Simulation summary

Calculations on KB<sub>2</sub>AsO<sub>6</sub> (R-3) with DFT (PBEsol) (remark: doubtful) yield a hole conductivity effective mass (directional harmonic mean) of 3.091 m0.

With r2SCAN meta-GGA, we obtain for AgCaTeCl (R-3m) a hole conductivity effective mass (directional harmonic mean) of 0.558 m0.

Calculations on C<sub>6</sub>H<sub>6</sub>In<sub>2</sub>F<sub>2</sub>O<sub>4</sub> (P-1) (under an applied pressure of 0.5 GPa) with AK13 (remark: doubtful) yield a hole conductivity effective mass (directional harmonic mean) of 4.599 m0.

Calculations on VNbO<sub>5</sub> (Cc) with LAK yield a hole conductivity effective mass (directional harmonic mean) of 2.635 m0.

Calculations on Li<sub>2</sub>HCl (R-3m) with DFT (PBEsol) yield a hole conductivity effective mass (directional harmonic mean) of 0.739 m0.

Calculations on C12H14Cl4N4O2Pt (P-1) (at 1.5 GPa) with rVV10 (remark: doubtful) yield a hole conductivity effective mass (directional harmonic mean) of 4.228 m0.

Calculations on NbI<sub>5</sub> (P-1) with rev-vdW-DF2 yield a hole conductivity effective mass (directional harmonic mean) of 0.699 m0.

Calculations on In<sub>5</sub>LiS<sub>4</sub>Se<sub>4</sub> (P-42m) with DFT (PBEsol) (remark: doubtful) yield a hole conductivity effective mass (directional harmonic mean) of 0.378 m0.

Calculations on C4Cl4S3 (P-1) (at 3 GPa) with DFT-LDA yield a hole conductivity effective mass (directional harmonic mean) of 2.807 m0.

With GFN1-xTB (tight binding), we obtain for SnSi<sub>5</sub>C<sub>6</sub> (R3) (-2% uniaxial deformation along [0001]) a hole conductivity effective mass (directional harmonic mean) of 0.988 m0, an E(ε) − E(0) of 6.025 meV atom⁻¹ and a σ (uniaxial, tension positive) of -8.360 GPa.

With DFT-LDA, we obtain for MnCa<sub>2</sub>O<sub>3</sub> (Immm) (+2.4% uniaxial deformation along [010]) (remark: doubtful) a hole conductivity effective mass (directional harmonic mean) of 5.988 m0.

Calculations on Zn<sub>8</sub>PbHgSe<sub>6</sub>Te<sub>4</sub> (C2) with r2SCAN meta-GGA (remark: doubtful) yield a hole conductivity effective mass (directional harmonic mean) of 1.566 m0.

Calculations on Ga<sub>3</sub>In<sub>2</sub>P<sub>4</sub>Sb (Cm) (cell parameters taken from In<sub>2</sub>Al<sub>3</sub>P<sub>4</sub>Sb) with r2SCAN meta-GGA yield a hole conductivity effective mass (directional harmonic mean) of 0.166 m0.

Calculations on PdSe<sub>2</sub>Br<sub>6</sub> (P-1) with rSCAN (remark: doubtful) yield a hole conductivity effective mass (directional harmonic mean) of 1.206 m0.

Calculations on SrInAlS4 (P4/nbm) (on the lattice of SrGaAlS4) with DFT (PBEsol) yield a hole conductivity effective mass (directional harmonic mean) of 1.037 m0.

With rev-vdW-DF2, we obtain for SBr<sub>3</sub> (Cm) a hole conductivity effective mass (directional harmonic mean) of 2.309 m0.

Calculations on MoV<sub>2</sub>O<sub>8</sub> (Cmm2) (-1.5% uniaxial deformation along [100]) with TASK yield a hole conductivity effective mass (directional harmonic mean) of 2.037 m0.

With rev-vdW-DF2, we obtain for AlBN2 (Pmm2) a hole conductivity effective mass (directional harmonic mean) of 1.627 m0.

With HSE06 hybrid DFT, we obtain for Sr3WS6 (C2/m) (remark: doubtful) a hole conductivity effective mass (directional harmonic mean) of 0.515 m0.

With HSE06+D3(BJ), we obtain for C2H6Zn (P21/c) (at 1 GPa) (remark: doubtful) a hole conductivity effective mass (directional harmonic mean) of 1.816 m0.

With WC, we obtain for IrNbSi (F-43m) (remark: doubtful) a hole conductivity effective mass (directional harmonic mean) of 0.379 m0.

With DFT-LDA, we obtain for SO<sub>2</sub> (Aea2) (under an applied pressure of 1 GPa) a hole conductivity effective mass (directional harmonic mean) of 1.387 m0.

Calculations on GaAl3P4 (P-43m) with GLLB-SC yield a hole conductivity effective mass (directional harmonic mean) of 0.355 m0.

With DFT (PBEsol), we obtain for AuAgK<sub>2</sub>Rb<sub>2</sub>Sb<sub>2</sub> (Pm) (remark: doubtful) a hole conductivity effective mass (directional harmonic mean) of 1.464 m0.

Calculations on C<sub>34</sub>H<sub>44</sub> (P-1) (under an applied pressure of 3 GPa) with HSE06+D3 (remark: doubtful) yield a hole conductivity effective mass (directional harmonic mean) of 4.133 m0.

Calculations on CsAuHgTe2 (Cmme) with WC (remark: doubtful: it relaxed to a cell whose proportions differ from the given one's by over 8%) yield a hole conductivity effective mass (directional harmonic mean) of 0.379 m0.

Calculations on Ag<sub>4</sub>Be<sub>2</sub>SiGeS<sub>8</sub> (Amm2) with LAK (remark: doubtful) yield a hole conductivity effective mass (directional harmonic mean) of 0.670 m0.

With r2SCAN meta-GGA, we obtain for Zn<sub>3</sub>MgS<sub>3</sub>Te (P3m1) ([0001]–[1-100] shear strain: +4.5%) a hole conductivity effective mass (directional harmonic mean) of 0.329 m0, an E(ε) − E(0) of 2.934 meV atom⁻¹ and a shear component of the stress tensor of 0.861 GPa.

With HSE06 hybrid DFT, we obtain for CrRbS<sub>2</sub>O<sub>8</sub> (P-3) (remark: doubtful) a hole conductivity effective mass (directional harmonic mean) of 6.183 m0.

With r2SCAN meta-GGA, we obtain for AgLaF<sub>4</sub> (P4/mmm) (remark: doubtful) a hole conductivity effective mass (directional harmonic mean) of 7.113 m0.

With r2SCAN meta-GGA, we obtain for fergusonite NbLaO<sub>4</sub> (C2/c) (remark: doubtful: the cell's symmetry or starting geometry may have kept it from a lower structure) a hole conductivity effective mass (directional harmonic mean) of 2.259 m0.

Calculations on SrMgO4 (C2) (+1.5% biaxial strain in the (100) plane, other dimensions held) with AM05 yield a hole conductivity effective mass (directional harmonic mean) of 1.946 m0.